DFT results

DFT-PBEsol predicts that CdSnSTe [P1] has a relative energy vs. P21/m ordering of 2.056 meV per atom. DFT-PBEsol gives Pt₃NiZn [Cmcm] (spin polarisation off) a near-Fermi-level density of states (DOS, window half-width ≈ 0.2 eV) of 1.145 states/eV per atom and a total energy relative to the FM-initialised calculation of 21.73 meV per Ni atom. HSE06+D3(BJ) gives C4H5F2NO2 [P21/c] (at 1.5 GPa) a calculated lowest direct band-gap energy E_dir of 7.226 eV. r2SCAN+D3(BJ)-ATM+SOC gives ZrSn₃SSe₇ [P3m1] a hole effective mass (harmonic mean over directions) of 0.282 m_0. PBE+U gives RbK₂FeF₆ [P2₁/c] an average volume per atom of 18.3 A^3/atom. PET-OMAD-S (machine-learned potential) gives NbMoSi [Pnma] an average volume per atom of 15.2 A^3/atom. r2SCAN-L gives LuAgPb [P6₃mc] a near-Fermi-level density of states (DOS, window half-width ≈ 0.2 eV) of 0.156 states/eV per atom. EAM (force field) predicts that WCoFe6 [Fmmm] (remark: doubtful: it relaxed to a cell whose proportions differ from the given one's by over 8%) has an average volume per atom of 11.9 A^3/atom. MACE-MPA-0 (machine-learned potential) predicts that Ni2GaS4 [Fd-3m] (remark: without LO-TO splitting) has an ω_max(Γ) of 332 cm-1. r2SCAN+D3(BJ)+SOC predicts that oxygen [Cmme] has an electron effective mass of 0.66 m_0. HSE06+D3 predicts that LiYI4 [P-1] has a relative energy vs. P2/m ordering of -3.859 meV per atom. DFT-r2SCAN gives Cr6Al2GaB6 [C2/m] (+2% biaxial strain in the (100) plane) an average volume per atom of 9.6 A^3/atom.